With r2SCAN, we obtain for a neutral P_{i} center in InGa4P3As2 (space group I-4m2) (30-atom cell, from the pure elements) a formation energy of 3.41 eV. Calculations on a 2D sheet of PbCdSn2S4 (space group Pm) (2 layers) with rVV10 (remark: doubtful: this method may have relaxed the cell to another structure than the given one) yield an electron affinity of 3.42 eV. Calculations on a Si_{Pt} center in L12-ordered Fe3Pt (1 in 8) with r2SCAN yield a substitution energy of 0.31 eV. Calculations on the Cs2KNiF6 (110) surface (space group Fm-3m) (12.5 Å film) with r2SCAN (remark: doubtful: the reference from which the result counts may be unsound) yield a surface energy of 0.14 J/m².